Calculations on the (100) surface of Al3Sb2P (I-4m2) (10.6 Å film) with r²SCAN yield an EA of 4.41 eV.
With PBE, we obtain for a PbSn(110) slab (Pmma, orthorhombic) (11.8 Å film) a density of states within about 0.2 eV of the Fermi energy of 0.565 states/eV per atom.
With PET-OMat-S (machine-learned potential), we obtain for Si substituting for Ga (SiGa) in ordered Al0.75Ga0.25Sb0.5As0.5 (Fmm2, orthorhombic) (1 in 4) a substitution energy of 0.97 eV.
With vdW-DF-C09, we obtain for N substituting for O in OsO2 (P42/mnm) (1 in 16) (remark: doubtful: it includes the strain energy of another functional's geometry) a substitution energy of 1.74 eV.
With SevenNet-0 (machine-learned potential), we obtain for Pb substituting for In (PbIn) in Ti2Fe4InAs (R-3m, rhombohedral) (1 in 4) a substitution energy of 1.03 eV.
With LDA, we obtain for Cd substituting for In (CdIn) (site 1 of 3) in ordered In1.5Al0.5O3 (R3, rhombohedral) (1 in 12) a substitution energy of 3.06 eV.
With PBE+D3, we obtain for a cubic Rb2Se(110) slab (17.2 Å film) (remark: doubtful: it includes the strain energy of another functional's geometry) a γ_surf of 0.31 J/m².
With MACE-MPA-0 (machine-learned potential), we obtain for HfZrN2 (P-6m2) a Hill-averaged shear modulus GH of 150.2 GPa, a polycrystalline Young's modulus (Hill) of 375.1 GPa, an elastic stiffness coefficient c11 of 462.8 GPa, an elastic stiffness coefficient c12 of 139.0 GPa, an elastic stiffness coefficient c13 of 131.9 GPa and an elastic stiffness coefficient c33 of 507.4 GPa.